Calculated properties

V3Mo3Al2C4 (space group P3m1), on the lattice of Ta3Mo3Al2C4; PBEsol; average nearest-neighbor distance: 2.219 angstrom; mean distance between the vanadium site and the 3 closest atoms: 2.024 angstrom
KGaGe (space group P63/mmc), on the lattice of KGaSi; r2SCAN; average nearest-neighbor distance: 2.805 angstrom; mean distance between the germanium site and the 3 closest atoms: 2.396 angstrom
trigonal WVSe3Te (space group P3m1, No. 156), lattice fixed to that of WMoSe3Te; r2SCAN+D3(BJ); average nearest-neighbor distance: 2.557 angstrom; mean distance between the vanadium site and the 6 closest atoms: 2.575 angstrom
Ba2ScTaO6 (space group I4/mmm), on the lattice of Ba2YTaO6; HSE06; average nearest-neighbor distance: 2.233 angstrom; mean distance between the scandium site and the 6 closest atoms: 2.190 angstrom
monoclinic BaPbO3, lattice fixed to that of SrPbO3; r2SCAN; average nearest-neighbor distance: 2.192 angstrom; mean distance between the barium site and the 6 closest atoms: 2.598 angstrom
monoclinic IrAs2 (space group P2_1/c, No. 14), lattice fixed to that of CoAs2; r2SCAN; average nearest-neighbor distance: 2.337 angstrom; mean distance between the iridium site and the 6 closest atoms: 2.375 angstrom
cubic Li6SbO5I (space group F-43m, No. 216), lattice fixed to that of Li6PO5I; r2SCAN; average nearest-neighbor distance: 1.963 angstrom; mean distance between the antimony site and the 4 closest atoms: 1.856 angstrom
orthorhombic In2Al2N3P (space group Pmm2, No. 25), lattice fixed to that of Ga2Al2N3P; r2SCAN; average nearest-neighbor distance: 1.960 angstrom; mean distance between the indium site and the 3 closest atoms: 2.083 angstrom
cubic ScAgCuIn (space group F-43m, No. 216), +2% biaxial strain in (001), no Poisson relaxation; r2SCAN; average nearest-neighbor distance: 2.881 angstrom; minimum first-shell distance around Sc: 2.881 angstrom; distance from scandium to the furthest atom in its first coordination sphere: 2.881 angstrom
orthorhombic LaSbS2F2 (space group Pmn2_1, No. 31), +2.25% biaxial strain in (001), no Poisson relaxation; r2SCAN; average nearest-neighbor distance: 2.424 angstrom; distance from lanthanum to the furthest atom in its first coordination sphere: 2.365 angstrom
hexagonal Be (space group P6_3/mmc, No. 194), shear strain of +3.6% between the [0001] and [11-20] directions; r2SCAN; average nearest-neighbor distance: 2.177 angstrom; minimum first-shell distance around Be: 2.177 angstrom; distance from beryllium to the furthest atom in its first coordination sphere: 2.266 angstrom
ScPdBi (space group F-43m), on the lattice of LaPdBi; r2SCAN; average nearest-neighbor distance: 2.999 angstrom; mean distance between the scandium site and the 4 closest atoms: 2.999 angstrom
trigonal Dy2CN2O2 (space group P-3m1, No. 164), lattice fixed to that of La2CN2O2; PBEsol; average nearest-neighbor distance: 1.814 angstrom; mean distance between the dysprosium site and the 7 closest atoms: 2.508 angstrom
chalcopyrite ZnSnP2, +2% biaxial strain in (001), no Poisson relaxation; PBEsol; average nearest-neighbor distance: 2.436 angstrom; minimum first-shell distance around Sn: 2.545 angstrom; distance from tin to the furthest atom in its first coordination sphere: 2.545 angstrom
orthorhombic LaCo2B2 (space group Fddd, No. 70), lattice fixed to that of YCo2B2; r2SCAN; average nearest-neighbor distance: 2.130 angstrom; mean distance between the lanthanum site and the 18 closest atoms: 2.977 angstrom
tetragonal KSrHf2O6 (space group P4/mmm, No. 123), lattice fixed to that of KSrNb2O6; PBEsol; average nearest-neighbor distance: 2.161 angstrom; mean distance between the hafnium site and the 6 closest atoms: 2.002 angstrom
rhombohedral InAl3N3As (space group R3m, No. 160), +1.5% biaxial strain in (0001), no Poisson relaxation; r2SCAN; average nearest-neighbor distance: 2.014 angstrom; minimum first-shell distance around Al: 1.859 angstrom; distance from aluminum to the furthest atom in its first coordination sphere: 2.054 angstrom
B33 NiTi (space group Cmcm), -1.5% biaxial strain in the (001) plane, other dimensions held; r2SCAN; average nearest-neighbor distance: 2.506 angstrom; minimum first-shell distance around Ni: 2.506 angstrom; distance from nickel to the furthest atom in its first coordination sphere: 2.854 angstrom
cubic MoGe (space group Pm-3m, No. 221), lattice fixed to that of MoSi; r2SCAN; average nearest-neighbor distance: 2.624 angstrom; mean distance between the germanium site and the 8 closest atoms: 2.624 angstrom
tetragonal Hf4RhIn (space group P4/mmm, No. 123), +2.4% biaxial strain in (001), no Poisson relaxation; r2SCAN; average nearest-neighbor distance: 2.998 angstrom; minimum first-shell distance around Hf: 2.868 angstrom; distance from hafnium to the furthest atom in its first coordination sphere: 3.330 angstrom
tetragonal MoPt2 (space group I4/mmm, No. 139), lattice fixed to that of TaPt2; r2SCAN; average nearest-neighbor distance: 2.771 angstrom; mean distance between the molybdenum site and the 10 closest atoms: 2.782 angstrom
orthorhombic SrSc2O4 (space group Ama2, No. 40), +1% biaxial strain in (010), no Poisson relaxation; r2SCAN; average nearest-neighbor distance: 2.039 angstrom; minimum first-shell distance around Sr: 2.448 angstrom; distance from strontium to the furthest atom in its first coordination sphere: 2.775 angstrom
rhombohedral Sn4MgSe2Te3 (space group R3m, No. 160), lattice fixed to that of Pb4MgSe2Te3; PBEsol; average nearest-neighbor distance: 3.006 angstrom; mean distance between the tin site and the 6 closest atoms: 3.137 angstrom
monoclinic PbCd2SeTe2 (space group Cm, No. 8), +1.5% axial strain along [010] at fixed cross-section; r2SCAN; average nearest-neighbor distance: 2.796 angstrom; minimum first-shell distance around Te: 2.856 angstrom; distance from tellurium to the furthest atom in its first coordination sphere: 3.112 angstrom
cubic ZrSi7 (space group Fm-3m, No. 225), lattice fixed to that of ZrAl7; r2SCAN; average nearest-neighbor distance: 2.877 angstrom; mean distance between the silicon site and the 12 closest atoms: 2.877 angstrom
Sr2SeTe (space group R-3m), on the lattice of Ca2SeTe; r2SCAN; average nearest-neighbor distance: 3.046 angstrom; mean distance between the strontium site and the 6 closest atoms: 3.080 angstrom
trigonal SnGe6C (space group P3m1, No. 156), +2.25% axial strain along [0001] at fixed cross-section; r2SCAN; average nearest-neighbor distance: 2.342 angstrom; minimum first-shell distance around C: 2.044 angstrom; distance from carbon to the furthest atom in its first coordination sphere: 2.044 angstrom
orthorhombic Ti3GaC (space group Cmcm, No. 63), -2.4% axial strain along [001] at fixed cross-section; r2SCAN; average nearest-neighbor distance: 2.214 angstrom; minimum first-shell distance around Ti: 2.100 angstrom; distance from titanium to the furthest atom in its first coordination sphere: 2.104 angstrom
tetragonal MoCo2B2 (space group I4/mmm, No. 139), lattice fixed to that of NbCo2B2; r2SCAN; average nearest-neighbor distance: 2.077 angstrom; mean distance between the molybdenum site and the 16 closest atoms: 2.626 angstrom
ZnSiSb2 (space group I-42d), +1% biaxial strain in the (100) plane, other dimensions held; HSE06; average nearest-neighbor distance: 2.620 angstrom; minimum first-shell distance around Zn: 2.663 angstrom; distance from zinc to the furthest atom in its first coordination sphere: 2.665 angstrom
tetragonal LaSi2NbO8 (space group I-4m2, No. 119), lattice fixed to that of YSi2NbO8; r2SCAN; average nearest-neighbor distance: 1.706 angstrom; mean distance between the lanthanum site and the 8 closest atoms: 2.341 angstrom
tetragonal Ge13C (space group I-4m2, No. 119), +2% biaxial strain in (001), no Poisson relaxation; r2SCAN; average nearest-neighbor distance: 2.412 angstrom; minimum first-shell distance around C: 2.244 angstrom; distance from carbon to the furthest atom in its first coordination sphere: 2.244 angstrom